Calculated properties

Mn4 Nd3 Sn4 [No. 71]
functional: DFT (r2SCAN)
abs(m$_{s}$) on Mn (SOC, no 4f moments): 4.00 Bohr magnetons

Mo2 Ta1 W1 [No. 71]
functional: DFT (r2SCAN)
density of states at the Fermi level with spin-orbit coupling: 0.38 per eV per atom

Ag2 Ba1 S2 Se2 Sn1 [No. 5]
functional: r2SCAN+rVV10
mean Ag Bader volume: 22.1 Å3
mean Ba Bader volume: 27.1 Å3
mean Sn Bader volume: 18.4 Å3
mean Se Bader volume: 31.4 Å3
mean S Bader volume: 28.8 Å3

Ni3Si [I4/mmm]
functional: DFT (r2SCAN)
R(450 nm): 55 %
R(550 nm): 61 %
R(633 nm): 64 %
R(650 nm): 64 %